Simulation summary

| Compound | System | Method | Remark | ΔE_rxn (species adsorbed separately) [eV] |
|---|---|---|---|---|
| formation of HCO* and H* from HCHO* on the Ru(0001) slab with EtCp preadsorbed at a surface density of 1.9 nm⁻² | supercell area of 1.59 nm² | rev-vdW-DF2 | not checked against measurements; an adsorbed state may be short-lived | -0.29 |
| Al(CH₃)₂F* → Al(CH₃)₂* + F* on the Al-terminated Ni₂Al₃(101̄1) surface | - | optB88-vdW//rev-vdW-DF2 | this method puts whole depositions too far uphill | 0.24 |
| reaction Hf(CpH)Cl2* → HfCl2* + CpH* on Hf/N-terminated HfN(100) | - | optB88-vdW//rev-vdW-DF2 | this method puts whole depositions too far uphill | 0.37 |
| reaction SiH3CH3* → CH3* + SiH3* on Si-terminated NbSi2(10-12) precovered with 7.8 CH3 per nm² | supercell area of 1.53 nm² | RPBE//rev-vdW-DF2 | not checked against measurements; the surface itself rearranges; the layer rearranges into a higher form than its reference, and a lower one may exist; may include a further rebuilding of the surface | 1.20 |